compound	space group	case	method	volumetric mass density [g/cm³]	⟨dNN⟩ [angstrom]	unit cell dimension a [angstrom]	lattice parameter b [angstrom]	c [angstrom]	lattice angle β of the conventional cell [°]
CoPdSi2	P21/m	1 + 1 superlattice	r²SCAN	7.022	2.307	5.317	3.333	5.912	90.82